GGA-PBEsol predicts that the band of the O-H stretch of OH bonded to two Hf (the lower in wavenumber of 2 such; one mode per cell) at the reacting site after the step O-H* + O-MoO2Cl* → (O)2MoO2* + HCl (earlier: MoO2Cl2 binds at O-H and loses Cl as HCl) on hydroxylated monoclinic HfO2(001) slab carrying 7.6 bridging OH groups per square nanometer (cell covering 1.1 square nanometres) (remark: the product may have lower forms) has a mean length of the stretching bonds of 0.972 Å.
HISS predicts that an O vacancy with 2 N in place of 2 O beside it near the interface of amorphous SiO2 on amorphous InGaZnO4 (1.6 Å into the amorphous SiO2 from interface 1) (remark: one site in one model; a metastable level in HSE06; includes a wider rearrangement of the stack; the same calculation in HSE06 missed its lab check) has a transition level above valence band of amorphous InGaZnO4 (+3/+2) of 2.76 eV and a transition level above valence band of amorphous InGaZnO4 (+2/+1) of 1.96 eV.
r2SCAN+rVV10 predicts that Pca2₁ Hf0.5Zr0.5O2 with 6.25% Ca on cation sites, compensated by vacancies on 3.12% of O sites (Hf15Zr15Ca2O62 SQS (one configuration), (111) film strained biaxially by -2%, collective polarization reversal, anions crossing the cation planes, Pbcm-mediated) (remark: this method missed its lab check; real films switch at far lower fields) has an intrinsic coercive field from the path's steepest slope (forward) of 16.0 MV/cm and an intrinsic coercive field from the path's steepest slope (backward) of 17.9 MV/cm.
r2SCAN+rVV10 with PBEsol's Born charges and ε∞ predicts that In-substituted CaTiO3 perovskite (2 In replacing Ti, 1 O vacancy, 8-f.u. cell) (most favorable arrangement found, cell and ions relaxed, space group P1, pseudo-cubic axes with a ≤ b ≤ c, monodomain fixed-strain response at 0 K) (remark: this method missed its lab check; the cell is polar, so this may be a frozen ferroelectric's response; r2SCAN+rVV10 overestimates undoped CaTiO3's permittivity) has a mean static permittivity of 67.7, a static permittivity along a of 78.3, a static permittivity along b of 72.1 and a static permittivity along c of 52.6.
HSE gives a Cr-for-La substitution in hexagonal lanthanum sesquioxide in P-3m1, no. 164 (charge +1, spin 1, about C3v symmetry, nucleus: La with 7 O at 2.36 to 2.67 Å, 3.98 Å from the atom with the most spin, mean of 6 alike) (remark: hardly checked against measurements for such a metal; the isotropic part lacks core polarization) an isotropic ¹³⁹La hyperfine coupling a of -0.87 MHz and an axial ¹³⁹La hyperfine coupling b (A∥ = a + 2b) of -0.33 MHz.
r2SCAN+rVV10//rev-vdW-DF2 gives the reaction Al(iPr-amd)Cl* → AlCl* + iPr-amd* on Al/Cu-terminated θ-CuAl2(101) (iPr-amd: N,N'-diisopropylacetamidinate) (remark: the same calculation in rev-vdW-DF2 missed its lab check) an activation barrier from the adsorbed reactant of 1.50 eV.
RPBE on r2SCAN geometries gives an extra V atom in amorphous Ir45Ta55 (relaxed from the largest voids, mean over sites) (remark: the same calculation in r2SCAN missed its lab check; a learned potential made the glass; single hops understate the barrier to diffusion) a barrier of the easiest single hop of 1.21 eV.
r²SCAN predicts that brittle cleavage along a (111) sheet of Pd solutes occupying Rh lattice sites in cubic elemental rhodium in Fm-3m, no. 225 (palladium sheet concentration 4.0/nm², equivalent to 1 in every 4 primitive planar cells, neutral supercell, split at an interlayer distance of 2.19 Å) (remark: not checked against measurements; r2SCAN probably overstates the clean faces' magnetism) has a relaxed work of separation (both faces together) of 4.25 J/m².
HSE06 ΔSCF on r2SCAN geometries gives an O atom (neighbours Ga at 1.85 Å (which has 4 O), Zn at 1.98 Å (4 O), In at 2.11 Å (6 O); 2.54 Å from the defect) at an O vacancy holding one H (charge +1; as H on metal; the missing O was bonded to 2 Ga and 1 Zn; nearest metals Ga at 1.9 Å, Ga at 1.9 Å, Zn at 2.3 Å, Zn at 3.6 Å and Zn at 3.7 Å) in amorphous In-Ga-Zn oxide (In:Ga:Zn = 1:4:1) (remark: not checked against measurements; a learned potential made the glass; without the cell's charged background, about 0.2 eV higher per unit of positive charge) a core-level O 1s binding-energy shift (relative to its element's mean in the defect-free film) of -0.32 eV.
one-shot HSE06 on r2SCAN+rVV10 orbitals and geometries gives a free-standing (001) slab of polar orthorhombic (Pca21) Hf0.5Zr0.5O2 with 6 cation layers (P along c, Hf/Zr alternating planes, 1×2, +P face capped with 2 OH⁻ and −P face with 2 H⁺, 2×Sc_Hf and 1×V_O per 53 Å² cell, dopants in the topmost cation layer at the OH⁻-capped +P face) (remark: the same calculation in r2SCAN+rVV10 missed its lab check; includes a lasting rearrangement of the host; includes a rearrangement of a face with the dopants in the middle) a segregation energy from the film's middle (negative if favorable) of -0.070 eV per Sc.
r²SCAN gives a Zn atom (bonded to 4 O; 3.39 Å from the defect) at interstitial H (charge +1; as a hydroxyl; nearest metals Zn at 2.4 Å, Ga at 2.4 Å, Zn at 2.6 Å, In at 2.7 Å and Ga at 3.3 Å) in amorphous In-Ga-Zn-O (In:Ga:Zn = 1:1:4) (remark: such values missed their lab check; a learned potential made the glass; includes a lasting rearrangement of the glass) a quadrupole coupling C_Q of ⁶⁷Zn of 33.5 MHz and a field-gradient asymmetry η of 0.20.
r²SCAN predicts that the F-F pair (F off-centre on a vacant Ru site) in Ru in P63/mmc (96-site supercell, 3.73 Å apart, on lattice sites 3.79 Å apart, sharing no host neighbours, each F beside 3 Ru) has a displacement of F off the lattice site (the higher of its 2 distinct values) of 0.74 Å.
TASK predicts that carbon substituted for silicon near the interface of SiO2 with the (11-20) face of 4H-SiC (4-coordinated site (all O) in amorphous SiO2, 2.1 Å away from interface 2) (remark: one site in one model; not converged with the cell's size; the same calculation in HSE06 missed its lab check) has an effective correlation energy U (charge +1) of 1.12 eV.
PBEsol (partly with r2SCAN force constants) + T-matrix and Boltzmann transport predicts that a Zr-for-Zn substitution in rhombohedral IGZO in R3m, no. 160 (ordered host, 1×10²⁰ defects per cm³ in charge state +2, excluding free-carrier scattering) (remark: the same calculation in r2SCAN missed its lab check on dopants that give free carriers; the defect's scattering is probably a little low; the real, disordered material conducts heat much less well) has a mean phonon-defect scattering rate from the force-constant change alone (0.5 THz) of 0.014 ns⁻¹ and a mean phonon-defect scattering rate from the force-constant change alone (1.5 THz) of 1.6 ns⁻¹.
harmonic transition-state theory on r2SCAN+rVV10//rev-vdW-DF2 predicts that the decomposition of adsorbed cyclo[CH(SiCl)CHCHCHCH] into the adsorbates cyclo[CH(Si)CHCHCHCH] and Cl on ScSi(010) terminated by Sc and Si (unit cell with c < a < b) (remark: the same calculation in rev-vdW-DF2 missed its lab check on barriers) has a log10 of the forward rate constant in s⁻¹ (200 °C) of 12.1, a log10 of the forward rate constant in s⁻¹ (300 °C) of 12.2, a log10 of the forward rate constant in s⁻¹ (400 °C) of 12.2 and a log10 of the backward rate constant in s⁻¹ (300 °C, per site at unit coverages) of -5.1.
DD-PBE0 on HSE06 geometries predicts that a Be-for-Si substitution neighboring a Ti-for-Si substitution in 4H-carborundum (4H polytype, charge 0, spin 1, on the hexagonal site of Si and the quasi-cubic site of Si, about Cs symmetry, nucleus: Si with 4 C at 1.87 to 1.90 Å, 1.87 Å from the atom with the most spin, mean of 2 alike) has a net spin on the atom (in its Voronoi cell) of 0.010 electrons.
r2SCAN on HSE06 geometries predicts that a C-for-O substitution neighboring a N-for-O substitution in hafnium zirconate in Pc, no. 7 (polar orthorhombic phase, Hf and Zr in alternate (001) planes, charge 0, spin 1/2, on the O site with 2 Hf and 2 Zr at a mean 2.19 Å and the O site with 2 Hf and 2 Zr at a mean 2.19 Å, about C1 symmetry, nucleus: N with 1 C at 1.43 Å, 2 Zr at 2.15 to 2.17 Å and 2 Hf at 2.41 to 2.56 Å, part of the defect, 1.43 Å from the atom with the most spin) (remark: the sign means little, as η is near 1) has a quadrupole coupling eQVzz/h of ¹⁴N of -2.58 MHz.
PBEsol on HSE06 geometries predicts that a Se-for-N substitution in β-trisilicon tetranitride (charge +2, spin 1/2, on the N site with 3 Si at a mean 1.73 Å, about C3h symmetry, nucleus: Si with 4 N at 1.72 to 1.78 Å, 3.39 Å from the atom with the most spin, mean of 6 alike) has a net spin on the atom (in its Voronoi cell) of 0.002 electrons.
r2SCAN + transition-state theory with r2SCAN vibrations gives the W adatom on the Si-terminated (101) surface of C11b WSi2 (unreconstructed surface, lowest-energy termination) (remark: this method missed its lab check on pure metals' adatoms; a lower path may exist; uses lower magnetic states in which it wasn't relaxed; this ideal face wouldn't be stable in equilibrium) a log10 of the defect's own diffusion coefficient in cm²/s at 300 °C (across [010]) of -18.7.
ωB97M-V/SMD//B3LYP-D4 gives Ge-Ge bond cleavage in Ge(GeH3)(OH)2-GeH3 (a cluster model of germanium) by HF2⁻ in aqueous solution (1 M etchant, 4 more waters treated explicitly, associative channel) (remark: this method missed its lab check) a Gibbs energy of the product complex relative to the separated reactants (25 °C) of 10.0 kJ/mol.
r2SCAN+rVV10 gives the reaction Si-O + H2 → Si-H + H-O of one molecule with one Si-O bond in amorphous SiO2 of low density (at one 1.61 Å bond picked as typical, with the attacked Si bonded to 4 O, and the leaving O to 2 Si at an angle of 125° to the bond) (remark: not checked against measurements; the glass is a bond-switching model) an energy of the molecule beside the bond before it reacts (relative to the free gas and the empty glass) of -0.06 eV.
rev-vdW-DF2 gives the transfer of one hydrogen atom from SiH2I2* to the surface, leaving SiHI2*, on I-modified CoSi(100) (Co/Si-terminated, 5.1 preadsorbed I/nm²) (1.17 nm² of surface per periodic cell) (remark: this method missed its lab check on clean surfaces' barriers; the layer rearranges into a higher form than its reference, and a lower one may exist; the search may have missed a lower arrangement of the layer) a reverse activation barrier from the separately adsorbed products of 0.21 eV.
PBEsol ΔSCF on HSE06 geometries gives an N atom (bonded to 2 Al at 1.76 to 1.83 Å and 1 Ga at 1.89 Å; 2.8 Å from the defect's centre; 1.2 Å into the Al0.25Ga0.75N from the interface at the N face (000-1) of Al0.25Ga0.75N) at an N vacancy (charge +3; 3.3 Å into the Al0.25Ga0.75N from the interface at the N face (000-1) of Al0.25Ga0.75N) in a stack of Si3N4 on the polar faces of Al0.25Ga0.75N (remark: atoms' shifts narrowly missed their lab check; one small model of the interface; not converged with the cell's size) a core-level N 1s binding-energy shift (relative to the same atom without the defect) of -0.66 eV and an initial-state part of the N 1s shift (relative to the same atom without the defect) of -0.55 eV.
harmonic transition-state theory on rev-vdW-DF2 gives SiHCH2CHCH2* → CH2CHCH2* + SiH* on the Ni/Si-terminated NiSi(010) surface (b < a < c) (remark: this method missed its lab check on barriers) a log10 of the forward rate constant in s⁻¹ (200 °C) of 3.6, a log10 of the forward rate constant in s⁻¹ (300 °C) of 5.2, a log10 of the forward rate constant in s⁻¹ (400 °C) of 6.4 and a log10 of the backward rate constant in s⁻¹ (300 °C, per site at unit coverages) of 5.0.
HSE predicts that interstitial Ta in monoclinic Al7BN8 in Cm, no. 8 (atomically ordered alloy) (remark: a lower state may be missing; the guest may have taken a host atom's site; this method missed its lab check on levels) has a zero phonon line (hole capture at charge +2) of 2.57 eV, a relaxation energy (hole capture at charge +2) of 0.69 eV, a mean phonon energy (hole capture at charge +2) of 90 meV, a lower bound on the Huang Rhys factor (hole capture at charge +2) of 7.7, a classical barrier to nonradiative capture (hole capture at charge +2) of 1.28 eV and an emission peak if radiative (hole capture at charge +2) of 1.88 eV.
HSE06 ΔSCF on r2SCAN geometries gives non-crystalline Ga2O3 (pristine structure from quench run 7) (remark: such values missed their lab check; a learned potential made the glass) a change in the mean binding-energy difference O 1s less Ga 2p (relative to crystalline β-Ga2O3) of -0.08 eV.
ωB97M-V/SMD//B3LYP-D4 predicts that W-O scission by HO2⁻(aq) (no O-O scission in the anion, WO3 modeled as the cluster WO2(OH)-OWO2OH) (pathway with the entering group first bound to the metal, at 1 M etchant with 3 more explicit waters) (remark: this method missed its lab check; includes the metal's uptake of water; the metal may hold too few waters; forms with a further bridge, which can be much lower, were left out) has an electronic energy of the reactant complex relative to the separated reactants of -202.4 kJ/mol, an electronic energy of the first transition state relative to the separated reactants (W-O forms) of -176.5 kJ/mol, an electronic energy of the intermediate relative to the separated reactants (with the bond whole and a new group other than water on the metal) of -189.4 kJ/mol, an electronic energy of the second transition state relative to the separated reactants (W-O breaks) of -146.0 kJ/mol and an electronic energy of the product complex relative to the separated reactants of -160.7 kJ/mol.
r²SCAN gives a Cd-for-Al substitution in cubic nickel monoaluminide in Pm-3m, no. 221 a Bader charge of Cd of -0.03 e, a magnetic moment of Cd of 0 μB, a shortest Cd-Ni distance of 2.59 Å and a shortest Cd-Al distance of 2.87 Å.
r2SCAN ΔSCF on r2SCAN+rVV10 geometries predicts that an N atom (bonded to 2 C and Si, and to Ta of the surface; one of 2 alike) of intact adsorbed SiH(NMe2)3 on bare cubic TaN(100), distorted (coverage 0.65 per nm²) (remark: not checked against measurements; the thin slab distorts; the surface is metastable, as it has a lower form; the slab is probably too thin, so it may be 0.4 eV off) has an initial-state part of the N 1s shift (relative to N bonded to 2 C and Si in gaseous SiH(NMe2)3, after adding the adsorbate-free surface's work function) of 1.43 eV.
binary-encounter-Bethe (BEB) theory on G0W0 levels//ωB97X-D3(BJ) predicts that gaseous B2H6 (name: diborane) (remark: not checked against measurements) has a total electron-impact ionization cross section at 15 eV of 0.425 Å², a total electron-impact ionization cross section at 20 eV of 2.03 Å², a total electron-impact ionization cross section at 30 eV of 4.31 Å², a total electron-impact ionization cross section at 50 eV of 5.94 Å², a total electron-impact ionization cross section at 70 eV of 6.17 Å² and a total electron-impact ionization cross section at 100 eV of 5.87 Å².
r2SCAN+rVV10 gives a supported Re_6 cluster on a single layer of MoS2 (minimum-energy surface-parallel geometry) a shortest Re-Re distance within the cluster of 2.27 Å, a shortest distance to a surface S atom of 2.25 Å, a net Bader charge on the cluster of 1.42 e, a net Hirshfeld spin moment on the cluster of 2.4 μB and an adhesion energy against the free cluster frozen in this shape (positive if bound) of 6.19 eV.
LAK on r2SCAN geometries predicts that the P63mc phase of AlN incorporating 1.3×10²¹ O atoms per cm³ in place of 2.78% of its N atoms (without spin-orbit coupling, periodic arrangement of neutral dopant atoms, undoped bulk r2SCAN cell dimensions) (remark: not checked against measurements) has a Fermi level above the conduction band edge (undoped host with as many electrons in rigid bands) of 0.853 eV and a density of states at the Fermi level (undoped host with as many electrons in rigid bands) of 8.4e+21 per eV per cm³.